Calculated properties

Crystal  Case  Theory  Remark  Result
surface reaction SiH(CH3)3* → SiH(CH3)2* + CH3* on the (111) facet of Ir precovered with 3.1 acac nm⁻²  1.61 nm² cell, acac: acetylacetonate  rev-vdW-DF2  the layer has a lower arrangement that the search missed; the layer rearranges into a lower form than its reference; the search may have missed a lower arrangement of the layer; the barrier may be too low, as DFT didn't follow the whole path  C-Si distance in the transition state (breaking bond) 2.80 Å; magnitude of the transition state's imaginary frequency (rigid slab) 381 cm-1; net Bader charge on the adsorbate in the transition state -0.02 e; zero-point correction to the forward barrier -0.05 eV
SiH3CH3* → CH3* + SiH3* on the Co/Si-terminated CoSi(100) surface with 0.6 iPr-dad nm⁻² preadsorbed  1.56 nm² cell, iPr-dad: 1,4-diisopropyl-1,4-diazabutadiene  rev-vdW-DF2  the barrier may be too high, as the path starts above the reactants' lowest state  C-Si distance in the transition state (breaking bond) 2.40 Å; magnitude of the transition state's imaginary frequency (rigid slab) 377 cm-1; net Bader charge on the adsorbate in the transition state -0.07 e; zero-point correction to the forward barrier -0.04 eV
reaction SiH3CH3* → CH3* + SiH3* on Si-terminated CoSi2(111) precovered with 5.4 CH3 per nm²  1.12 nm² surface supercell  rev-vdW-DF2  the surface itself rearranges  C-Si distance in the transition state (breaking bond) 2.19 Å; magnitude of the transition state's imaginary frequency (rigid slab) 471 cm-1; net Bader charge on the adsorbate in the transition state -0.14 e; zero-point correction to the forward barrier -0.05 eV
SiH3CH3(ads) → CH3(ads) + SiH3(ads) on NiSi(010) (Ni–Si termination, axis order b < a < c)  -  rev-vdW-DF2  -  C-Si distance in the transition state (breaking bond) 2.17 Å; magnitude of the transition state's imaginary frequency (rigid slab) 206 cm-1; net Bader charge on the adsorbate in the transition state -0.24 e; zero-point correction to the forward barrier -0.07 eV
reaction SiCH3* + H* → CH4* + Si* on Si/Ti-terminated C54-TiSi2(131) (axes a < b < c)  -  rev-vdW-DF2  -  C-Si distance in the transition state (breaking bond) 2.18 Å; C-H distance in the transition state (forming bond) 1.49 Å; magnitude of the transition state's imaginary frequency (rigid slab) 1287 cm-1; net Bader charge on the adsorbate in the transition state -0.24 e; zero-point correction to the forward barrier -0.06 eV
surface reaction cyclo[C(CH3)(SiI2)CHCHCHCH]* → (MeCp)* + SiI2* over Si-terminated HfSi(210), axis setting b < c < a  -  rev-vdW-DF2  -  C-Si distance in the transition state (breaking bond) 2.67 Å; magnitude of the transition state's imaginary frequency (rigid slab) 175 cm-1; net Bader charge on the adsorbate in the transition state -1.68 e; zero-point correction to the forward barrier -0.05 eV